Simulation summary

| Formula | Symmetry | Case | Method | Result |
|---|---|---|---|---|
| ZrMnGe | I4/mmm | (001) surface, 13.5 Å film | r2SCAN+rVV10 | electronic DOS in a window of about ±0.2 eV centered on the Fermi energy 0.557 states/eV per atom; electron spin polarization in an energy window around EF -5.54 %; maximum site-projected spin moment 3.564 Bohr magnetons |
| (100)-oriented LaCu2InGe surface | P4/nmm | 6.4 Å film | GGA-PBEsol | electronic DOS in a window of about ±0.2 eV centered on the Fermi energy 0.628 states/eV per atom |
| Y4ScSb5 | - | (100) film, about 14 Å thick ({310} on the underlying cubic axes), with Lu for the outermost Y | HSE | electronic DOS in a window of about ±0.2 eV centered on the Fermi energy 0.096 states/eV per atom |
| La3B2N4 | - | (100) film, about 7 Å thick | HSE | electronic DOS in a window of about ±0.2 eV centered on the Fermi energy 0.263 states/eV per atom |